Crystal & Symmetry & Case & Theory & Remark & Result & measured \\
\hline
Al2NaS3I & Cm, monoclinic & at the lattice parameters of AgAl2S3I & r2SCAN meta-GGA & without LO-TO splitting & top zone-centre optical mode 486 cm^-1 & - \\
Al2In3Sc3N8 & P2/m, monoclinic & uniaxially strained by -3% along [010], zero transverse strain & r2SCAN meta-GGA & - & εs 45 & - \\
SnRuCa & P4/nmm, tetragonal & - & r2SCAN meta-GGA & - & ρ0 × λ (∥ c) 101.2 10⁻¹⁶ Ω m² & - \\
AuTiZr2N & P4/mmm, tetragonal & - & HSE06 hybrid DFT & - & electronic density of states near the Fermi level (within about 0.2 eV) 0.253 states/eV per atom; spin polarization near the Fermi level -2.15 %; largest single-site spin moment (m_max) 0.638 μB & - \\
Ca3PN3 & P4/mmm, tetragonal & - & GGA-PBEsol & - & mean atomic volume 15 Å³/atom & - \\
Ga2SbBi & P-4m2, tetragonal & at the lattice parameters of In2SbBi & HSE06 hybrid DFT & - & calculated band-gap energy 0.0 eV & - \\
TaVMoRu & P4mm & +0.5% biaxial strain in the (100) plane & r2SCAN meta-GGA & - & c 6.258 Å; volumetric mass density 11.75 g/cm^3; mean nearest-neighbour (NN) spacing 2.668 Å; shortest V–neighbor distance in the first coordination shell 2.630 Å; distance from V to its farthest first-shell neighbor 2.702 Å; (100) out-of-plane strain -0.313 % & - \\
chalcopyrite lithium aluminum telluride & - & - & optB88-vdW & - & mean atomic volume 30 Å³/atom & - \\
CaGeTe2 & Pm & - & GGA-PBEsol & - & mean distance between the tellurium site and the 6 closest atoms 3.093 Å & - \\
Al4YSr & F-43m, cubic & +1% biaxial strain in (110), no Poisson relaxation & r2SCAN meta-GGA & - & electronic density of states near the Fermi level (within about 0.2 eV) 0.544 states/eV per atom; strain energy 2.213 meV atom⁻¹; average of the two in-plane principal stresses (tension taken as positive) 1.573 GPa & - \\
ZnMgSSe & R3m, rhombohedral & under biaxial strain of -1.5% in the (10-10) plane & r2SCAN meta-GGA & without LO-TO splitting & top zone-centre optical mode 396 cm^-1 & - \\
PdTe2 (palladium ditelluride) & P-3m1, trigonal & - & rVV10 & - & electronic density of states near the Fermi level (within about 0.2 eV) 0.510 states/eV per atom; mean Fermi speed 6.432 10⁵ m/s & - \\
Ga2MgSiP4 & I-42m, tetragonal & - & MGGAC & - & calculated band-gap energy 2.2 eV & - \\
InAl3As3P & Pm & - & AFQMC & - & cohesive energy per atom 3.784 eV atom⁻¹ & - \\
ε1-copper germanide & - & under biaxial strain of +1% in the (010) plane & GGA-PBEsol & without LO-TO splitting & top zone-centre optical mode 235 cm^-1 & - \\
Zn2BeSeTe2 & P6_3mc, hexagonal & - & GGA-PBEsol & doubtful & mean electronic dielectric constant ε∞ 7.945; long-wavelength index of refraction (isotropic average) 2.819 & - \\
BeSe2 & C2/m, monoclinic & - & HSE06 hybrid DFT & - & calculated band-gap energy 0.0 eV & - \\
ZnMg5O6 & P-4m2, tetragonal & at 1.5 gigapascals & optPBE-vdW & - & mean atomic volume 15 Å³/atom & - \\
In2PdAu & Pm, monoclinic & - & r2SCAN meta-GGA & doubtful & mean Fermi speed 8.104 10⁵ m/s & - \\
NbGe2 & Fddd & - & r2SCAN meta-GGA & - & volumetric mass density 8.081 g/cm^3; mean nearest-neighbour (NN) spacing 2.623 Å; lattice parameter a 4.989 Å; cell parameter along the b axis 8.845 Å; c 8.872 Å; mean distance between the niobium site and the 14 closest atoms 2.978 Å & NbGe2 (CrSi2 type, P6222): density = 8.295 g/cm³ (X-ray density) \\
AlScGa6O12 & R-3, rhombohedral & - & GGA-PBEsol & - & formation enthalpy -2.2 eV atom⁻¹ & - \\
PdMg2O4 & Cmmm, orthorhombic & - & WC & - & formation enthalpy -1.9 eV atom⁻¹ & - \\
SrPdAuAg & I-4m2 & on the lattice of CaPdAuAg & GGA-PBEsol & - & phonon resistivity ρph perpendicular to c at T = 300 K 7.030 μΩ cm; c-axis electron-phonon resistivity at 300 K 6.699 μΩ cm; EPC constant λ 0.146; 300 K electron mean free path 25.37 nm & - \\
SnNiAgSc & F-43m, cubic & - & HSE06 hybrid DFT & - & softest optical mode frequency at q = 0 (negative if unstable) 86.80 cm^-1 & - \\